Simulation summary

Compound	Space group	System	Method	Remark	²⁹Si principal hyperfine coupling constant (smallest in magnitude) [MHz]	²⁹Si principal hyperfine coupling constant (intermediate in magnitude) [MHz]	Largest-magnitude principal component of A(²⁹Si) [MHz]
4H-SiC	P6_3mc, No. 186	boron atom occupying a silicon lattice site adjacent to a germanium atom occupying a silicon lattice site, 4H polytype, charge 0, spin 1/2, on the hexagonal site of Si and the hexagonal site of Si, about C1 symmetry, nucleus: Si with 4 C at 1.86 to 1.90 Å, 1.86 Å from the atom with the most spin	HSE06	the isotropic part lacks core polarization	27.3	28.6	30.2